DFT results

| Crystal | System | Method | Remark | Closest C(ads)–Mo(surf) contact [angstrom] | Closest H(ads)–Mo(surf) contact [angstrom] | Maximum C-C bond length within the adsorbate [angstrom] | Internal C-H bond length of the adsorbate [angstrom] |
|---|---|---|---|---|---|---|---|
| chd adsorbed on Mo(110) precovered with 10.7 F per nm² | 1.12 nm² cell, chd: 1,3-cyclohexadiene | rev-vdW-DF2 | the layer rearranges into a higher form than its reference, and a lower one may exist; the layer has a lower arrangement that the search missed | 2.30 | 1.94 | 1.53 | 1.18 |